DFT results

* amorphous SiO2 with 4.1 OH per nm², reaction O-H* + O-POCl2* → (O)2POCl* + HCl (later ligand exchange; following O-H* + POCl3 → O-POCl2* + HCl; the grafted P is bonded to one O of the surface), 1.45 nm² cell: r2SCAN+rVV10 (remark: one patch of a glass that a learned potential made) Bader charge of the reacting P atom at the transition state 3.29 e, Bader charge of the reacting Cl atom at the transition state -0.54 e